Calculated properties

tetragonal LaBiAl2O6 (#125) by r²SCAN → directionally averaged hole effective mass (harmonic mean) 1.055 m_0, energy per atom referenced to the I-42m atomic arrangement 4.071 meV/atom
tetragonal BaSrHf2O6 (#123) by AM05 (remark: doubtful) → directionally averaged hole effective mass (harmonic mean) 1.192 m_0